First-principles data

crystal & symmetry & system & functional & surface energy σ [J/m2] \\
\hline
monoclinic C$_2$H$_3$KS$_3$(101) slab & No. 14 & terminated by H over H (out of CH), CH (out of KCHS), S, S, KS (out of KCHS), C (out of CH) and H & r2SCAN+rVV10 & 0.15 \\